Relaxed structures from a DFT study of an ordered monolayer of the sulfonic acid C6H6O3S (R-SO3H → RSO3* + ½ H2, R = phenyl) on bare Rh(111)

They can include metastable forms, forms that only their symmetry keeps from distorting, and reference structures, such as a clean host or a free molecule. Many lattices were held, and may come from another functional. Learned potentials proposed many of the starting structures, and made any amorphous part.

A slab (12 C, 10 H, 6 O, 28 Rh and 2 S atoms), relaxed in rev-vdW-DF2 with the first 14 atoms held:
58
Lattice="-6.6964 -6.9591 0 4.0178 -2.3197 0 0 0 30" pbc="T T F"
Rh -2.678 -7.732 1
Rh -4.018 -5.413 1
Rh -1.339 -5.413 1
Rh -2.679 -3.093 1
Rh 0 -3.093 1
Rh 2.679 -3.093 1
Rh 1.339 -0.773 1
Rh -5.357 -6.186 3.187
Rh -2.678 -6.186 3.187
Rh 0 -6.186 3.187
Rh -1.339 -3.866 3.187
Rh 1.339 -3.866 3.187
Rh 0 -1.546 3.187
Rh 2.679 -1.546 3.187
Rh -6.695 -6.958 5.391
Rh -4.018 -6.961 5.39
Rh -1.341 -6.964 5.357
Rh -2.679 -4.646 5.355
Rh -0.004 -4.638 5.353
Rh -1.335 -2.316 5.355
Rh 1.342 -2.318 5.357
Rh -4 -5.407 7.54
Rh -1.334 -5.381 7.533
Rh -2.68 -3.091 7.471
Rh -0.026 -3.112 7.534
Rh 2.683 -3.11 7.541
Rh -5.357 -7.724 7.553
Rh -2.686 -7.737 7.553
O -1.305 -5.46 9.72
O -4.072 -5.265 9.74
O 0.055 -3.099 9.726
O 2.52 -3.121 9.74
O -2.522 -7.623 9.753
O 1.321 -0.964 9.751
S -1.297 -6.881 10.14
S 1.291 -2.396 10.141
C -1.274 -6.853 11.904
C 1.287 -2.42 11.905
H -4.596 -6.575 12.019
H -1.98 -4.821 12.009
H -0.827 -2.81 12.027
H 3.404 -2.007 12.004
C -4.898 -5.689 12.584
C -1.657 -5.694 12.58
C 0.094 -2.652 12.591
C 2.489 -2.18 12.576
C -4.879 -5.672 13.977
C -1.63 -5.695 13.975
C 0.115 -2.658 13.986
C 2.491 -2.189 13.97
H -4.559 -6.564 14.518
H -1.943 -4.803 14.52
H -0.814 -2.817 14.537
H 3.427 -2.015 14.504
C -1.227 -6.835 14.672
C 1.308 -2.433 14.674
H -1.203 -6.826 15.765
H 1.316 -2.44 15.767

A slab (12 C, 10 H, 6 O, 28 Rh and 2 S atoms), relaxed in rev-vdW-DF2 with the first 14 atoms held:
58
Lattice="-1.3393 6.9591 0 -5.3571 -4.6394 0 0 0 30" pbc="T T F"
Rh -5.357 -3.093 1
Rh -4.018 -0.773 1
Rh -1.339 -0.773 1
Rh -5.357 1.546 1
Rh -2.679 1.546 1
Rh -4.018 3.866 1
Rh -1.339 3.866 1
Rh -5.357 -1.546 3.187
Rh -2.679 -1.546 3.187
Rh -4.018 0.773 3.187
Rh -1.339 0.773 3.187
Rh -5.357 3.093 3.187
Rh -2.679 3.093 3.187
Rh -1.339 5.413 3.187
Rh -4.016 -2.325 5.357
Rh -5.351 0 5.366
Rh -2.676 -0.008 5.357
Rh -0.002 0.004 5.38
Rh -4.026 2.322 5.367
Rh -1.33 2.32 5.36
Rh -2.684 4.636 5.37
Rh -4.006 -0.757 7.501
Rh -2.672 1.544 7.486
Rh -4.008 3.838 7.549
Rh -1.342 3.857 7.501
Rh -5.373 -3.099 7.567
Rh -1.34 -0.75 7.55
Rh -5.334 1.551 7.568
O -3.924 -0.864 9.591
O -1.431 3.943 9.593
O -1.219 -0.805 9.767
O -4.14 3.882 9.759
O -5.242 -2.925 9.931
O -5.473 1.367 9.931
S -3.956 -2.237 10.162
S -1.4 5.316 10.166
H -3.856 0.241 11.595
H -1.495 2.839 11.598
C -3.775 -1.898 11.892
C -1.57 4.977 11.897
C -3.789 -0.567 12.327
C -1.553 3.646 12.332
H -0.422 0.102 12.421
H -4.911 2.978 12.413
C -3.648 -2.959 12.789
C -1.683 6.038 12.796
C -3.727 -0.309 13.696
C -1.596 3.388 13.701
H -3.749 0.725 14.049
H -1.571 2.353 14.053
C -3.607 -2.683 14.156
C -1.707 5.762 14.163
C -3.659 -1.363 14.609
C -1.651 4.442 14.615
H -0.452 -0.374 14.878
H -4.851 3.453 14.869
H -3.626 -1.155 15.682
H -1.669 4.234 15.688

A slab (12 C, 10 H, 6 O, 28 Rh and 2 S atoms), relaxed in rev-vdW-DF2 with the first 14 atoms held:
58
Lattice="-6.6964 -6.9591 0 4.0178 -2.3197 0 0 0 30" pbc="T T F"
Rh -2.678 -7.732 1
Rh -4.018 -5.413 1
Rh -1.339 -5.413 1
Rh -2.679 -3.093 1
Rh 0 -3.093 1
Rh 2.679 -3.093 1
Rh 1.339 -0.773 1
Rh -5.357 -6.186 3.187
Rh -2.678 -6.186 3.187
Rh 0 -6.186 3.187
Rh -1.339 -3.866 3.187
Rh 1.339 -3.866 3.187
Rh 0 -1.546 3.187
Rh 2.679 -1.546 3.187
Rh -4.016 -6.957 5.349
Rh 1.337 -2.323 5.349
Rh -1.336 -6.959 5.372
Rh -2.677 -4.634 5.379
Rh -0.004 -4.644 5.379
Rh -1.338 -2.324 5.372
Rh 4.015 -2.318 5.354
Rh -2.686 -7.758 7.538
Rh -4.032 -5.422 7.539
Rh -1.337 -5.411 7.544
Rh -2.678 -3.094 7.546
Rh 0 -3.075 7.539
Rh 2.699 -3.072 7.537
Rh 1.336 -0.771 7.472
O -2.708 -7.675 9.73
O -3.956 -5.555 9.747
O -1.482 -5.514 9.741
O 0.153 -3.071 9.743
O 2.614 -3.092 9.724
O -2.663 -2.915 9.754
S -2.705 -6.246 10.139
S 1.378 -3.806 10.139
C -2.704 -6.263 11.904
C 1.399 -3.772 11.904
H -4.828 -6.639 12.002
H -0.59 -5.863 12.033
H 0.672 -1.741 11.969
H -1.914 -3.484 12.065
C -3.906 -6.506 12.574
C -1.51 -6.043 12.592
C -2.21 -2.585 12.61
C 1.017 -2.597 12.554
C 1.048 -2.564 13.948
C -3.903 -6.525 13.968
C -1.526 -6.061 13.987
C -2.187 -2.535 14.004
H -4.839 -6.681 14.507
H -0.597 -5.889 14.534
H 0.722 -1.664 14.472
H -1.866 -3.415 14.565
C -2.718 -6.305 14.674
C 1.456 -3.686 14.672
H -2.726 -6.313 15.767
H 1.47 -3.653 15.765

A slab (12 C, 10 H, 6 O, 32 Rh and 2 S atoms), relaxed in rev-vdW-DF2 with the first 16 atoms held:
62
Lattice="-8.0357 4.6394 0 -2.6785 -4.6394 0 0 0 30" pbc="T T F"
Rh -2.679 -3.093 1
Rh -6.696 -0.773 1
Rh -4.018 -0.773 1
Rh -1.339 -0.773 1
Rh -8.036 1.546 1
Rh -5.357 1.546 1
Rh -2.679 1.546 1
Rh -6.696 3.866 1
Rh -5.357 -1.546 3.187
Rh -2.679 -1.547 3.187
Rh -9.375 0.773 3.187
Rh -6.696 0.773 3.187
Rh -4.018 0.773 3.187
Rh -1.339 0.773 3.187
Rh -8.036 3.093 3.187
Rh -5.357 3.093 3.187
Rh -4.009 -2.32 5.367
Rh -10.709 -0.002 5.364
Rh -8.031 -0.007 5.367
Rh -5.352 -0.003 5.365
Rh -2.674 -0.007 5.368
Rh -9.373 2.32 5.368
Rh -6.687 2.319 5.367
Rh -4.018 2.318 5.368
Rh -2.671 -3.082 7.542
Rh -6.702 -0.786 7.542
Rh -3.998 -0.783 7.542
Rh -1.343 -0.783 7.548
Rh -8.029 1.543 7.48
Rh -2.672 1.542 7.48
Rh -5.35 1.554 7.549
Rh -6.678 3.854 7.542
O -2.658 -3.2 9.74
O -6.593 -0.739 9.74
O -9.466 -0.714 9.756
O -4.114 -0.724 9.754
O -1.224 -0.701 9.752
O -5.362 1.41 9.753
S -10.697 0.015 10.15
S -5.361 -0.023 10.149
C -2.667 -4.614 11.915
C -5.37 -0.025 11.915
H -3.114 -2.505 12.035
H -7.433 -0.653 12.037
H -3.295 0.586 12.018
H -7.558 2.552 12.021
C -2.937 -3.426 12.598
C -6.541 -0.362 12.598
C -4.196 0.337 12.585
C -7.775 3.462 12.587
C -2.96 -3.448 13.994
C -6.531 -0.33 13.995
C -4.203 0.362 13.979
C -7.8 3.458 13.981
H -3.166 -2.525 14.541
H -7.438 -0.595 14.543
H -3.293 0.642 14.515
H -7.607 2.526 14.519
C -5.368 0.031 14.682
C -0.037 -0.001 14.683
H -0.054 -0.011 15.775
H -5.366 0.052 15.774

A slab (12 C, 10 H, 6 O, 32 Rh and 2 S atoms), relaxed in rev-vdW-DF2 with the first 16 atoms held:
62
Lattice="-9.3749 2.3197 0 -2.6785 -4.6394 0 0 0 30" pbc="T T F"
Rh -8.036 -3.093 1
Rh -5.357 -3.093 1
Rh -2.679 -3.093 1
Rh -9.375 -0.773 1
Rh -6.696 -0.773 1
Rh -4.018 -0.773 1
Rh -1.339 -0.773 1
Rh -8.036 1.546 1
Rh -4.018 -3.866 3.187
Rh -10.714 -1.547 3.187
Rh -8.036 -1.546 3.187
Rh -5.357 -1.547 3.187
Rh -2.679 -1.547 3.187
Rh -9.375 0.773 3.187
Rh -6.696 0.773 3.187
Rh -4.018 0.773 3.187
Rh -12.049 -2.319 5.371
Rh -9.377 -2.32 5.362
Rh -6.696 -2.325 5.36
Rh -4.019 -2.322 5.36
Rh -10.715 -0.006 5.369
Rh -8.042 0.002 5.365
Rh -5.355 0.001 5.361
Rh -2.684 0 5.367
Rh -8.023 -3.102 7.538
Rh -5.37 -3.102 7.54
Rh -6.7 -0.771 7.476
Rh -4.019 -0.763 7.547
Rh -1.338 -0.775 7.487
Rh -2.67 -3.097 7.559
Rh -9.372 -0.751 7.555
Rh -8.05 1.533 7.556
O -8.1 -3.037 9.709
O -5.29 -3.048 9.728
O -4.083 -0.883 9.747
O -2.816 -3.001 9.785
O -9.335 -0.896 9.776
O -7.888 1.579 9.766
S -9.332 -2.329 10.15
S -4.077 -2.312 10.155
C -9.254 -2.393 11.913
C -4.136 -2.291 11.919
H -6.429 0.086 11.903
H -6.08 -3.229 12.007
H -2.206 -1.328 12.055
H -9.34 -0.253 12.145
C -6.461 0.99 12.518
C -5.253 -2.806 12.583
C -3.056 -1.733 12.61
C -9.275 -1.214 12.659
C -6.378 0.92 13.907
C -5.274 -2.768 13.979
C -3.093 -1.705 14.002
C -9.193 -1.302 14.051
H -6.285 -0.055 14.389
H -6.14 -3.169 14.511
H -2.258 -1.27 14.556
H -9.203 -0.387 14.649
C -9.088 -2.548 14.673
C -4.198 -2.224 14.686
H -9.024 -2.609 15.762
H -4.22 -2.201 15.778

A slab (12 C, 10 H, 6 O, 32 Rh and 2 S atoms), relaxed in rev-vdW-DF2 with the first 16 atoms held:
62
Lattice="-6.6964 2.3197 0 -1.3393 -6.9591 0 0 0 30" pbc="T T F"
Rh -4.018 -5.413 1
Rh -1.339 -5.413 1
Rh -5.357 -3.093 1
Rh -2.679 -3.093 1
Rh -6.696 -0.773 1
Rh -4.018 -0.773 1
Rh -1.339 -0.773 1
Rh -5.357 1.546 1
Rh -2.679 -6.186 3.187
Rh -6.696 -3.866 3.187
Rh -4.018 -3.866 3.187
Rh -1.339 -3.866 3.187
Rh -5.357 -1.546 3.187
Rh -2.679 -1.546 3.187
Rh -6.696 0.773 3.187
Rh -4.018 0.773 3.187
Rh -5.359 -4.643 5.352
Rh -2.685 -4.643 5.374
Rh -6.701 -2.319 5.352
Rh -4.018 -2.319 5.358
Rh -1.341 -2.324 5.351
Rh -5.363 -0.003 5.376
Rh -2.683 0 5.352
Rh 0 -0.001 5.358
Rh -4.018 -5.41 7.532
Rh -1.34 -5.433 7.536
Rh -5.359 -3.093 7.476
Rh -2.696 -3.082 7.537
Rh -6.696 -0.772 7.537
Rh -4.019 -0.793 7.54
Rh -1.341 -0.774 7.475
Rh -5.375 1.556 7.54
O -4.132 -5.469 9.738
O -1.34 -5.309 9.736
O -2.583 -3.143 9.737
O -5.258 1.497 9.736
O -6.815 -0.847 9.751
O -4.008 -0.66 9.751
S -1.361 -3.884 10.141
S -4.025 0.77 10.142
C -1.38 -3.881 11.907
C -4.029 0.791 11.908
H -4.357 -4.258 11.99
H -1.966 -1.799 11.984
H -5.038 -1.112 12.049
H -7.513 -3.641 12.054
C -4.812 -5.067 12.567
C -1.056 -5.047 12.605
C -1.709 -2.69 12.563
C -4.614 -0.271 12.602
C -4.843 -5.038 13.962
C -1.062 -5.012 14.001
C -1.71 -2.673 13.958
C -4.638 -0.224 13.997
H -4.401 -4.191 14.49
H -1.969 -1.751 14.484
H -7.511 -3.598 14.56
H -5.097 -1.044 14.553
C -1.387 -3.831 14.674
C -4.083 0.866 14.674
H -1.394 -3.813 15.767
H -4.101 0.894 15.766

A slab (6 C, 5 H, 3 O, 20 Rh and 1 S atoms), relaxed in rev-vdW-DF2 with the first 10 atoms held:
35
Lattice="-5.3571 -4.6394 0 4.0178 -2.3197 0 0 0 30" pbc="T T F"
Rh -1.339 -5.413 1
Rh -2.679 -3.093 1
Rh 0 -3.093 1
Rh 2.679 -3.093 1
Rh 1.339 -0.773 1
Rh -4.018 -3.866 3.187
Rh -1.339 -3.866 3.187
Rh 1.339 -3.866 3.187
Rh 0 -1.547 3.187
Rh 2.679 -1.547 3.187
Rh 1.335 -2.311 5.35
Rh -5.35 -4.635 5.372
Rh -2.676 -4.641 5.366
Rh -0.002 -4.649 5.372
Rh -1.35 -2.322 5.35
Rh 0.006 -3.082 7.496
Rh 2.674 -3.104 7.494
Rh -1.327 -5.419 7.552
Rh -2.669 -3.06 7.562
Rh 1.318 -0.796 7.557
O -1.451 -5.361 9.749
O -3.912 -5.378 9.751
O -2.665 -3.212 9.785
S -2.683 -4.645 10.166
C -2.69 -4.7 11.928
H 3.069 -2.187 11.938
H 0.926 -4.911 12.142
C -2.484 -5.939 12.545
C -2.924 -3.536 12.663
C -2.518 -6.005 13.936
C -2.95 -3.62 14.056
H 3.01 -2.322 14.435
H -3.142 -2.721 14.646
C -2.749 -4.849 14.69
H -2.772 -4.908 15.78

A slab (6 C, 5 H, 3 O, 20 Rh and 1 S atoms), relaxed in rev-vdW-DF2 with the first 10 atoms held:
35
Lattice="-5.3571 -4.6394 0 4.0178 -2.3197 0 0 0 30" pbc="T T F"
Rh -1.339 -5.413 1
Rh -2.679 -3.093 1
Rh 0 -3.093 1
Rh 2.679 -3.093 1
Rh 1.339 -0.773 1
Rh -4.018 -3.866 3.187
Rh -1.339 -3.866 3.187
Rh 1.339 -3.866 3.187
Rh 0 -1.547 3.187
Rh 2.679 -1.547 3.187
Rh 4.015 -2.317 5.341
Rh -2.675 -4.631 5.364
Rh 0.003 -4.638 5.366
Rh -1.339 -2.331 5.384
Rh 1.332 -2.324 5.358
Rh -4.014 -5.407 7.511
Rh -1.352 -5.43 7.519
Rh 2.702 -3.069 7.501
Rh -2.674 -3.101 7.566
Rh 0.011 -3.074 7.574
O 0.198 -3.129 9.684
O -2.693 -3 9.659
S 0.351 -4.448 10.402
O -0.887 -5.113 10.74
H 2.934 -3.252 10.749
C 2.498 -3.424 11.737
C 1.231 -4.003 11.869
H 0.179 -0.323 12.794
C -0.815 -0.765 12.889
C 0.648 -4.228 13.116
H -0.353 -4.662 13.174
C 2.638 -3.315 14.148
C 1.364 -3.878 14.262
H -0.821 -0.733 15.049
H 0.923 -4.045 15.247

A slab (6 C, 5 H, 3 O, 20 Rh and 1 S atoms), relaxed in rev-vdW-DF2 with the first 10 atoms held:
35
Lattice="-5.3571 -4.6394 0 4.0178 -2.3197 0 0 0 30" pbc="T T F"
Rh -1.339 -5.413 1
Rh -2.679 -3.093 1
Rh 0 -3.093 1
Rh 2.679 -3.093 1
Rh 1.339 -0.773 1
Rh -4.018 -3.866 3.187
Rh -1.339 -3.866 3.187
Rh 1.339 -3.866 3.187
Rh 0 -1.547 3.187
Rh 2.679 -1.547 3.187
Rh 1.329 -2.322 5.35
Rh -1.343 -6.95 5.35
Rh -2.671 -4.635 5.373
Rh 0.002 -4.641 5.367
Rh -1.341 -2.329 5.372
Rh 2.685 -3.08 7.493
Rh 1.335 -0.783 7.495
Rh -1.36 -5.436 7.56
Rh -2.667 -3.099 7.552
Rh 0.01 -3.06 7.561
O -2.79 -3.03 9.743
O -1.234 -5.372 9.775
O 0.016 -3.206 9.771
S -0.006 -4.637 10.167
C 0.027 -4.649 11.932
H 1.095 -2.775 12.038
H -1.041 -6.522 12.056
C -0.544 -5.726 12.615
C 0.666 -3.605 12.605
C -0.469 -5.752 14.008
C 0.732 -3.646 13.998
H 1.226 -2.835 14.538
H -0.913 -6.586 14.557
C 0.167 -4.716 14.697
H 0.222 -4.742 15.788
